DFT results

Crystal, Symmetry, System, Theory, Remark, Result
monoclinic CsHgBrI2 (0 1 0) surface, "P21/m, No. 11", 6.7 Å film, LDA, -, VBM depth below vacuum 6.45 eV
tetragonal VMn2Al5, "I4/mmm, No. 139", -, SevenNet-0 (machine-learned potential), doubtful: it relaxed to a cell whose proportions differ from the given one's by over 8%, bulk modulus B0 117 GPa
rhombohedral Sc2GeTe (11-20) surface, "R3m, No. 160", 5.9 Å film, r2SCAN, -, VBM depth below vacuum 3.88 eV
hexagonal NaBeAs, "P63/mmc, No. 194", "Sr_Na, 1 in 8", r2SCAN, -, length of lattice vector a 3.826 Å; c-axis length 9.008 Å; average distance from the dopant site to its 12 nearest neighbors 3.185 Å; volume change per atom 1.990 %
thortveitite-type scandium pyrogermanate, -, "Pb_Sc, 1 in 6", optB88-vdW, doubtful: it includes the strain energy of another functional's geometry, ΔE_sub 6.85 eV
monoclinic Al8N4As3P, "Cm, No. 8", -, PBEsol, -, mean atomic volume 15.1 Å³/atom
hexagonal Mg7Ga4, "P-6m2, No. 187", "Mg_i^×, 33-atom cell", HLE17, -, mean density of states in a window of roughly ±0.4 eV centred on EF 0.327 states/eV per atom
monoclinic ZrTa2C3 (0 1 0) surface, "C2/c, No. 15", 4.8 Å film, PBEsol, -, surface energy γ 3.49 J m-2
orthorhombic pentatantalum trisilicide, "Fmmm, No. 69", -, optPBE-vdW, -, mean density of states in a window of roughly ±0.4 eV centred on EF 0.364 states/eV per atom
hexagonal TaNb3Zn12, "P-6m2, No. 187", -, SevenNet-l3i5 (machine-learned potential), doubtful: the cell and its end members may not have kept one structure, ΔE_mix vs. P-6m2 TaZn3 and P-6m2 NbZn3 -1.082 meV/atom
orthorhombic MnCr2WO8, "Cmmm, No. 65", -, r2SCAN, not the ground state, mean density of states in a window of roughly ±0.4 eV centred on EF 0.233 states/eV per atom; degree of spin polarisation around EF 96.86 %; largest local magnetic moment (spin contribution) 2.937 μ_B
Sr3AgIn, -, "(001) slab, about 11 Å thick ({110} on the underlying tetragonal axes), with Ga for the outermost In", r2SCAN, -, WF 2.84 eV
RhCoNiAl3, P3m1, "(11-20) surface, 6.1 Å film", HSE06, -, net magnetization 0.27 μ_B/atom
trigonal Co5Pd (10-10) surface, "P-3m1, No. 164", 4.4 Å film, HISS, "doubtful: the cells may be in different spin or electronic states, so their differences needn't come from the stated change", mean density of states in a window of roughly ±0.2 eV centred on EF 0.259 states/eV per atom; degree of spin polarisation around EF -7.24 %; largest local magnetic moment (spin contribution) 2.415 μ_B
tetragonal Ti4Co5Cu, "P4/mmm, No. 123", -, r2SCAN, -, length of lattice vector a 2.984 Å; c-axis length 13.92 Å; crystallographic density Dx 7.364 g/cc; mean nearest-neighbour distance 2.494 Å; shortest interatomic distance 2.444 Å
hexagonal SrAuBi, "P63mc, No. 186", "V_Au^×, 24-atom cell, from the pure elements", HSE06, doubtful: it includes the strain energy of another functional's geometry, E_form 0.40 eV
RhCo2NiAl4, R-3m, "Pb substituting for Al (8-fold site), 25% Pb", PBEsol+DMFT, -, maximum long-time d-shell magnetic moment in the paramagnetic phase 0.453 μ_B; max. d-shell μ_inst 1.390 μ_B
tetragonal SrRhGe3 (1 0 0) surface, "I4mm, No. 107", 8.8 Å film, r2SCAN, -, mean nearest-neighbour distance 2.600 Å; slab thickness between the outermost nuclei 6.680 Å; shortest interatomic distance 2.397 Å
rhombohedral BaSrCl4 (11-20) surface, "R-3m, No. 166", 5.0 Å film, rMS-RPBEl, doubtful: it includes the strain energy of another functional's geometry, surface energy γ 0.12 J m-2
rhombohedral W4MoS10, "R3m, No. 160", "V_W^× (site 4 of 4), 45-atom cell", r2SCAN+D3(BJ), -, average outward displacement of the defect's nearest neighbors 0.007 Å; largest host-atom relaxation distance 0.348 Å
rhombohedral In3Al2As2Sb3, "R3m, No. 160", "Sn_Sb (site 1 of 3), 11.1% Sn", r2SCAN, "doubtful: the moment doesn't fit the electron count, so bands are partly filled on this k-mesh", total magnetization of the cell 0.516 μ_B; largest local magnetic moment (spin contribution) 0.063 μ_B
trigonal Sn5Te7, "P-3m1, No. 164", "Bi_Sn (site 2 of 3), 1 in 15", r2SCAN+rVV10, -, length of lattice vector a 4.283 Å; c-axis length 24.15 Å; average distance from the dopant site to its 6 nearest neighbors 3.147 Å; volume change per atom 0.784 %
MoPd2, Cmcm, "(100) surface, 4.1 Å film", MACE-MPA-0 (machine-learned potential), -, surface energy γ 1.82 J m-2
monoclinic In7GaS8, "Pm, No. 6", "Si_In (site 5 of 5), 7.14% Si", HSE06, -, calculated width of the largest electronic gap close to EF 1.921 eV; calculated E_LUMO − E_HOMO 0.000 eV